GaIn₅NAs₅ in Cm, monoclinic, +1.5% uniaxial strain along [001] / PET-OMat-S (machine-learned potential) / mean atomic volume 26.1 A^3/atom